Calculated properties

Within rev-vdW-DF2, a layer of adsorbed methylcyclopentadienyl on Rh(100) (periodic surface cell of 1.82 square nanometres) is found to have a work function (0.6 per nm²) of 4.81 eV, a mean Bader charge per adsorbate (0.6 per nm²) of -0.14 e, a work function (1.1 per nm²) of 4.38 eV, a mean Bader charge per adsorbate (1.1 per nm²) of -0.19 e, a work function (1.7 per nm²) of 4.10 eV and a mean Bader charge per adsorbate (1.7 per nm²) of -0.24 e.